{"compound": "monoclinic HfO2(001) after fluorination, with 7.6 F atoms/nm² in bridge sites", "system": "F atom (bonded to Si, and to Hf of the surface; one of 2 alike) of intact adsorbed SiF4, surface concentration Γ = 0.95 nm⁻²", "method": "HSE06 ΔSCF on r2SCAN+rVV10 geometries", "remark": "not checked against measurements; one of several forms of this termination; the surface is metastable, as it has a lower form; at best metastable, as a reacted form is lower", "F 1s binding energy minus that of F bonded to Si in gaseous SiF4 [eV]": -3.12}